First-principles data

formula	case	method	remark	maximum magnitude of an atomic moment opposed to the main moment, PAW-sphere integrated [μ_B]	maximum atomic magnetic moment, absolute value integrated over the PAW sphere [μ_B]
one O2 molecule on free-standing monolayer 1H-MoS2 with a vacancy of one Mo and three of its S neighbours (cut from the upper face)	fragments chemisorbed after dissociation	RPBE-D3(0) on r2SCAN+rVV10 geometries	the defect has reconstructed, with an atom moved to another site; one such state, which may not be the lowest	0.20	0.24